First-principles data

* rhombohedral LaAlO₃ (R3̄c, no. 167), Au_La: DFT-HSE06 distance from the Au atom to its nearest neighbour, O (charge +1) 2.02 Å, displacement of the Au atom from the lattice site (charge +1) 0.87 Å, distance from the Au atom to its nearest neighbour, O (charge 0) 2.04 Å, displacement of the Au atom from the lattice site (charge 0) 0.76 Å, distance from the Au atom to its nearest neighbour, O (charge -2) 2.53 Å, displacement of the Au atom from the lattice site (charge -2) 0.03 Å
* MgZnO₂ (Pmc2₁, no. 26), Au_Mg, chemically ordered alloy: DFT-r2SCAN (remark: this charge state isn't settled) distance from the Au atom to its nearest neighbour, O (charge +1) 2.09 Å, displacement of the Au atom from the lattice site (charge +1) 0.31 Å
* trigonal YOF, Au_Y: DD-RSH-CAM (remark: this charge state isn't settled) distance from the Au atom to its nearest neighbour, O (charge +4) 1.92 Å, displacement of the Au atom from the lattice site (charge +4) 0.14 Å, distance from the Au atom to its nearest neighbour, O (charge +3) 1.92 Å, displacement of the Au atom from the lattice site (charge +3) 0.16 Å, distance from the Au atom to its nearest neighbour, O (charge +2) 1.90 Å, displacement of the Au atom from the lattice site (charge +2) 0.82 Å